Simulation summary

1. low-density amorphous InGaZnO<sub>4</sub> (4.75 g/cm³), Ga atom (neighbours O at 1.82, 1.83 and 1.89 Å; H at 1.59 Å; nearest metal In at 3.19 Å; 1.59 Å from the defect) at an O vacancy holding one H (charge +1; as H on metal; the missing O was bonded to 2 In and 1 Ga; nearest metals Ga at 1.8 Å, In at 2.3 Å, In at 2.4 Å, Ga at 3.3 Å and Zn at 3.4 Å): LAK on r2SCAN geometries (remark: such values missed their lab check; a learned potential made the glass) ⁷¹Ga quadrupolar coupling constant C_Q 12.2 MHz, quadrupole asymmetry parameter η 0.30